DFT results

r2SCAN on HSE06 geometries predicts that a Hf dopant on an Al site neighboring an Y dopant on an Al site in wurtzite aluminum nitride (charge -1, spin 1, about Cs symmetry, nucleus: Al with 4 N at 1.80 to 1.92 Å, 3.27 Å from the atom with the most spin, mean of 2 alike) (remark: the isotropic part lacks core polarization) has an isotropic component of the aluminum-27 hyperfine interaction of 17.9 MHz and a ²⁷Al anisotropic hyperfine constant b (A∥ = a + 2b) of 0.90 MHz.